First-principles data

Formula & Symmetry & Theory & Remark & Result \\
\hline
IrAs3 & Im-3 & r²SCAN & - & E$_f$ -0.49 eV/atom \\
hexagonal BaCa$_2$PN(11$\bar{2}$3) surface & P6$_3$/mmc & r²SCAN & perhaps lowered by a distortion & surface energy per unit area 0.75 J m⁻² \\